Simulation summary

crystal & symmetry & theory & result \\
\hline
Pt$_9$Al$_2$Sb (platinum aluminum antimonide) & P4/mmm, No. 123 & r2SCAN & bare Drude plasma energy 2.40 eV; minimum unscreened ħω_p over polarizations 2.02 eV; lowest plasmon energy ħω_pl 18.53 eV; solar absorptance of an opaque sample 41 %; luminous transmittance of a 10 nm thick film 10 %; hyperbolic bandwidth 0.00 eV \\
CuPSe$_2$ & Pnma, No. 62 & r2SCAN & bare Drude plasma energy 1.44 eV; minimum unscreened ħω_p over polarizations 1.12 eV; lowest plasmon energy ħω_pl 17.83 eV; solar absorptance of an opaque sample 68 %; luminous transmittance of a 10 nm thick film 62 %; hyperbolic bandwidth 0.00 eV \\
intermetallic SrBe$_{13}$ & Fm$\bar{3}$c, No. 226 & r2SCAN & bare Drude plasma energy 2.93 eV; lowest plasmon energy ħω_pl 16.04 eV; solar absorptance of an opaque sample 45 %; luminous transmittance of a 10 nm thick film 25 %; average interband dielectric loss factor ε″ over the 800–2500 nm band 29 \\
Ni$_5$GaB$_2$ (nickel gallium boride) & Immm, No. 71 & r2SCAN & bare Drude plasma energy 4.30 eV; minimum unscreened ħω_p over polarizations 3.47 eV; lowest plasmon energy ħω_pl 19.83 eV; −ε$_1$/ε$_2$ at 633 nm 0.39; solar absorptance of an opaque sample 38 %; luminous transmittance of a 10 nm thick film 28 % \\
Hf$_3$TiPt$_2$N (hafnium titanium platinum nitride) & Immm, No. 71 & r2SCAN & bare Drude plasma energy 2.83 eV; minimum unscreened ħω_p over polarizations 1.49 eV; lowest plasmon energy ħω_pl 13.69 eV; solar absorptance of an opaque sample 47 %; luminous transmittance of a 10 nm thick film 25 %; hyperbolic bandwidth 0.10 eV \\
CaTi$_2$N$_3$ (calcium titanium nitride) & Immm, No. 71 & r2SCAN & bare Drude plasma energy 2.89 eV; minimum unscreened ħω_p over polarizations 2.48 eV; lowest plasmon energy ħω_pl 12.62 eV; threshold photon energy ħω_ib for interband absorption 0.33 eV; solar absorptance of an opaque sample 67 %; luminous transmittance of a 10 nm thick film 58 % \\
Ta$_4$C$_2$N & R$\bar{3}$m, No. 166 & r2SCAN & bare Drude plasma energy 4.95 eV; minimum unscreened ħω_p over polarizations 3.30 eV; solar absorptance of an opaque sample 42 %; luminous transmittance of a 10 nm thick film 21 %; average interband dielectric loss factor ε″ over the 800–2500 nm band 30 \\
YNiIrGe2 & P4/nmm & r2SCAN & bare Drude plasma energy 4.15 eV; minimum unscreened ħω_p over polarizations 2.73 eV; lowest plasmon energy ħω_pl 18.45 eV; solar absorptance of an opaque sample 46 %; luminous transmittance of a 10 nm thick film 25 %; hyperbolic bandwidth 0.00 eV \\
Y$_2$Al$_3$Si$_4$ (yttrium aluminum silicide) & Cmce, No. 64 & r2SCAN & bare Drude plasma energy 3.59 eV; minimum unscreened ħω_p over polarizations 2.08 eV; lowest plasmon energy ħω_pl 15.90 eV; solar absorptance of an opaque sample 36 %; luminous transmittance of a 10 nm thick film 12 %; hyperbolic bandwidth 0.00 eV \\
intermetallic La$_2$SnBi$_6$ & C2/m, No. 12 & r2SCAN+rVV10 & bare Drude plasma energy 3.18 eV; minimum unscreened ħω_p over polarizations 2.91 eV; lowest plasmon energy ħω_pl 14.01 eV; −ε$_1$/ε$_2$ at 633 nm 0.30; solar absorptance of an opaque sample 36 %; luminous transmittance of a 10 nm thick film 18 % \\
intermetallic Ti$_5$NbCo$_4$ & P4/mmm, No. 123 & r2SCAN & bare Drude plasma energy 3.69 eV; minimum unscreened ħω_p over polarizations 2.84 eV; lowest plasmon energy ħω_pl 16.52 eV; solar absorptance of an opaque sample 44 %; luminous transmittance of a 10 nm thick film 21 %; hyperbolic bandwidth 0.00 eV \\
intermetallic La$_2$NiBi$_4$ & P$\bar{4}$m2, No. 115 & r2SCAN+rVV10 & bare Drude plasma energy 3.79 eV; minimum unscreened ħω_p over polarizations 1.33 eV; lowest plasmon energy ħω_pl 13.36 eV; solar absorptance of an opaque sample 43 %; luminous transmittance of a 10 nm thick film 43 %; hyperbolic bandwidth 0.18 eV \\
intermetallic Hf$_4$IrCu & P4/mmm, No. 123 & r2SCAN & bare Drude plasma energy 3.52 eV; minimum unscreened ħω_p over polarizations 2.41 eV; lowest plasmon energy ħω_pl 16.78 eV; solar absorptance of an opaque sample 42 %; luminous transmittance of a 10 nm thick film 24 %; hyperbolic bandwidth 0.00 eV \\
4H-BaCrO3 & P63/mmc & r2SCAN+U & bare Drude plasma energy 1.41 eV; minimum unscreened ħω_p over polarizations 1.25 eV; solar absorptance of an opaque sample 82 %; luminous transmittance of a 10 nm thick film 86 %; hyperbolic bandwidth 0.00 eV; average interband dielectric loss factor ε″ over the 800–2500 nm band 4.1 \\
orthorhombic CuIr$_4$B$_3$ & Pmmm, #47 & r2SCAN & bare Drude plasma energy 5.30 eV; minimum unscreened ħω_p over polarizations 2.64 eV; solar absorptance of an opaque sample 44 %; luminous transmittance of a 10 nm thick film 27 %; hyperbolic bandwidth 0.00 eV; average interband dielectric loss factor ε″ over the 800–2500 nm band 24 \\
Mg3Ag3Zn2Ga & P-62m & r2SCAN & bare Drude plasma energy 5.88 eV; minimum unscreened ħω_p over polarizations 5.66 eV; lowest plasmon energy ħω_pl 11.32 eV; −ε$_1$/ε$_2$ at 633 nm 0.45; solar absorptance of an opaque sample 25 %; luminous transmittance of a 10 nm thick film 15 % \\
SrCu$_2$Sb$_2$O$_4$Se$_2$ & I4/mmm, No. 139 & r2SCAN+rVV10 & bare Drude plasma energy 2.75 eV; minimum unscreened ħω_p over polarizations 0.43 eV; lowest plasmon energy ħω_pl 1.64 eV; energy width of the transparent range above the plasmon 0.00 eV; solar absorptance of an opaque sample 70 %; luminous transmittance of a 10 nm thick film 84 % \\
intermetallic YbPb & P4/mmm, No. 123 & r2SCAN & bare Drude plasma energy 5.04 eV; minimum unscreened ħω_p over polarizations 3.22 eV; lowest plasmon energy ħω_pl 12.68 eV; −ε$_1$/ε$_2$ at 633 nm 0.76; solar absorptance of an opaque sample 35 %; luminous transmittance of a 10 nm thick film 36 % \\
intermetallic La$_3$IrAu & Cmcm, No. 63 & r2SCAN & bare Drude plasma energy 2.79 eV; minimum unscreened ħω_p over polarizations 2.49 eV; lowest plasmon energy ħω_pl 11.13 eV; −ε$_1$/ε$_2$ at 633 nm 0.63; solar absorptance of an opaque sample 41 %; luminous transmittance of a 10 nm thick film 43 % \\
SrPdGa$_2$Si (strontium palladium gallium silicide) & Imm2, No. 44 & r2SCAN & bare Drude plasma energy 4.88 eV; minimum unscreened ħω_p over polarizations 4.62 eV; lowest plasmon energy ħω_pl 13.76 eV; solar absorptance of an opaque sample 46 %; luminous transmittance of a 10 nm thick film 23 %; hyperbolic bandwidth 0.00 eV \\
Sc$_2$ZrSb$_3$ (scandium zirconium antimonide) & I4/mmm, No. 139 & r2SCAN+rVV10 & bare Drude plasma energy 3.79 eV; lowest plasmon energy ħω_pl 16.09 eV; solar absorptance of an opaque sample 55 %; luminous transmittance of a 10 nm thick film 29 %; hyperbolic bandwidth 0.00 eV; average interband dielectric loss factor ε″ over the 800–2500 nm band 12 \\
intermetallic Sc$_2$MgPd$_5$ & Pbam, No. 55 & r2SCAN & bare Drude plasma energy 1.93 eV; minimum unscreened ħω_p over polarizations 1.67 eV; lowest plasmon energy ħω_pl 9.71 eV; solar absorptance of an opaque sample 42 %; luminous transmittance of a 10 nm thick film 16 %; hyperbolic bandwidth 0.00 eV \\
intermetallic MgGa$_3$Al$_2$ & Cmmm, No. 65 & r2SCAN & bare Drude plasma energy 10.46 eV; minimum unscreened ħω_p over polarizations 10.10 eV; lowest plasmon energy ħω_pl 14.21 eV; −ε$_1$/ε$_2$ at 633 nm 1.5; solar absorptance of an opaque sample 11 %; luminous transmittance of a 10 nm thick film 8 % \\
Ba$_2$Au$_3$GaSb$_4$ (barium gold gallium antimonide) & P$\bar{4}$m2, No. 115 & r2SCAN+rVV10 & bare Drude plasma energy 4.59 eV; minimum unscreened ħω_p over polarizations 1.34 eV; lowest plasmon energy ħω_pl 11.36 eV; solar absorptance of an opaque sample 45 %; luminous transmittance of a 10 nm thick film 28 %; hyperbolic bandwidth 0.00 eV \\
Ba2Ag3InSb4 & P-4m2 & r2SCAN+rVV10 & bare Drude plasma energy 4.48 eV; minimum unscreened ħω_p over polarizations 0.43 eV; lowest plasmon energy ħω_pl 11.02 eV; solar absorptance of an opaque sample 49 %; luminous transmittance of a 10 nm thick film 29 %; hyperbolic bandwidth 0.72 eV \\
intermetallic Ba$_2$Pt$_4$In$_3$Bi & P$\bar{4}$m2, No. 115 & r2SCAN & bare Drude plasma energy 3.80 eV; minimum unscreened ħω_p over polarizations 1.97 eV; lowest plasmon energy ħω_pl 10.54 eV; −ε$_1$/ε$_2$ at 633 nm 0.91; solar absorptance of an opaque sample 37 %; luminous transmittance of a 10 nm thick film 39 % \\
CaScAl & P63/mmc & r2SCAN & bare Drude plasma energy 1.78 eV; minimum unscreened ħω_p over polarizations 1.69 eV; lowest plasmon energy ħω_pl 4.25 eV; energy width of the transparent range above the plasmon 0.00 eV; −ε$_1$/ε$_2$ at 633 nm 0.22; solar absorptance of an opaque sample 42 % \\
V4CuAlC2 & P-6m2 & r2SCAN & bare Drude plasma energy 2.95 eV; minimum unscreened ħω_p over polarizations 2.04 eV; lowest plasmon energy ħω_pl 13.46 eV; −ε$_1$/ε$_2$ at 633 nm 0.03; solar absorptance of an opaque sample 44 %; luminous transmittance of a 10 nm thick film 25 % \\
Sr2ZrTaO6 & C2/m & r2SCAN & bare Drude plasma energy 3.52 eV; minimum unscreened ħω_p over polarizations 3.39 eV; lowest plasmon energy ħω_pl 1.69 eV; energy width of the transparent range above the plasmon 3.56 eV; solar absorptance of an opaque sample 58 %; luminous transmittance of a 10 nm thick film 95 % \\
LaCoAl11 & C2/m & r2SCAN & bare Drude plasma energy 5.32 eV; minimum unscreened ħω_p over polarizations 4.26 eV; lowest plasmon energy ħω_pl 15.14 eV; −ε$_1$/ε$_2$ at 633 nm 0.61; solar absorptance of an opaque sample 25 %; luminous transmittance of a 10 nm thick film 13 % \\
EuRuB (europium ruthenium boride) & P4/nmm, No. 129 & r2SCAN+rVV10 & bare Drude plasma energy 2.82 eV; minimum unscreened ħω_p over polarizations 1.10 eV; lowest plasmon energy ħω_pl 13.05 eV; solar absorptance of an opaque sample 59 %; luminous transmittance of a 10 nm thick film 48 %; hyperbolic bandwidth 0.00 eV \\
Ba$_3$InGaSi$_2$ (barium indium gallium silicide) & Imm2, No. 44 & r2SCAN & bare Drude plasma energy 2.16 eV; minimum unscreened ħω_p over polarizations 0.68 eV; lowest plasmon energy ħω_pl 10.46 eV; solar absorptance of an opaque sample 59 %; luminous transmittance of a 10 nm thick film 31 %; hyperbolic bandwidth 0.27 eV \\